Calculated properties

## B2 CoFe in Pm-3m, -3% uniaxial strain along [110], other dimensions held
MEAM (force field) results
remark: without LO-TO splitting
highest zone-center phonon frequency: 323 cm-1

## Mg5ZnSe6 in Cmmm
PBEsol results
remark: without LO-TO splitting
highest zone-center phonon frequency: 228 cm-1

## tetragonal AlCo6InN2 in No. 123
PET-OMat-S (machine-learned potential) results
remark: without LO-TO splitting
highest zone-center phonon frequency: 637 cm-1

## RbSnBr2I in P4/mmm
PBE+D3(BJ) results
remark: without LO-TO splitting
highest zone-center phonon frequency: 87 cm-1